At the transition-state theory on rev-vdW-DF2//r²SCAN+rVV10 level, the reaction Hf(MeCp)2Me(OMe) → Hf(MeCp)2(OMe)* + Me* (Hf(MeCp)2Me(OMe) = methoxo(methyl)bis(methylcyclopentadienyl)hafnium) on bare Pt(111) (1.07 nm² cell, gas at 10 Pa) (remark: this method missed its lab check on sticking probabilities; a higher saddle may lie on the way; an approximate top, which may be no true saddle; its electronic state is in doubt; the saddle may be that of another motion; with estimated vibrations) shows an Arrhenius parameter Ea for the rate constant from the adsorbed state at 250 °C of 0.32 eV, a log10 of the surface reaction rate constant relative to the adsorbed state, k in s⁻¹, T = 250 °C of 10.0, a log10 of the reverse rate constant in s⁻¹ at 250 °C of -4.2 and a base-10 logarithm of the reactive sticking coefficient, 250 °C of 0.0.
At the transition-state theory on rev-vdW-DF2//r²SCAN+rVV10 level, tricarbonyl(cycloheptatriene)molybdenum adsorbed on amorphous WO3, OH coverage 4.1 nm⁻² (native WOx model) (1.46 nm² cell) (remark: not checked against measurements; one patch of a glass that a learned potential made) shows an Arrhenius Ea for molecular desorption at 250 °C of 0.69 eV, a log10 of the rate coefficient for molecular desorption in s⁻¹ at 150 °C of 10.0, a log10 of the rate coefficient for molecular desorption in s⁻¹ at 250 °C of 11.6 and a log10 of the rate coefficient for molecular desorption in s⁻¹ at 350 °C of 12.6.